DFT results

Q: What does DFT-r2SCAN give for an ordered alloy formed by replacing 1 out of every 6 Ga atoms with In in gallium(III) nitride (GaN) (P6_3mc) (wurtzite phase, neutral Ga5InN6 cell with P31m symmetry, sheared on the (10-10) plane in the [-12-10] direction, all other stresses relaxed to zero)?
A: The Ga-N bond length (most elongated bond of this type) under a shear strain of 17.5% is 1.978 Å, the Ga-N bond length (most elongated bond of this type) under a shear strain of 21% is 1.993 Å, the Ga-N bond length (most elongated bond of this type) under a shear strain of 24.5% is 2.009 Å, the Ga-N bond length (most elongated bond of this type) under a shear strain of 28% is 2.027 Å and the Ga-N bond length (most elongated bond of this type) under a shear strain of 31.5% is 2.046 Å.